With r2SCAN+D4, we obtain for As₈Br₂S₉ in #1 a magnetic moment per atom of 0.00 μ_B/atom.